With DFT-r2SCAN, we obtain for ditantalum silicide (Pnma, No. 62) an intraband plasma frequency of 3.52 eV, an rms Fermi velocity ⟨v_F²⟩^(1/2) of 5.03 ×10⁵ m/s, a figure of merit ρ0λ of 20.9 ×10⁻¹⁶ Ω m², a minimum plasma frequency of 2.97 eV, a largest principal plasma frequency of 3.84 eV and a ρλ product along the best axis of 17.4 ×10⁻¹⁶ Ω m².
Calculations on W2O8P (P212121, No. 19) with r²SCAN+U yield an average Bader volume per W atom of 9.0 Å^3, an average Bader volume per P atom of 2.7 Å^3 and an average Bader volume per O atom of 15.4 Å^3.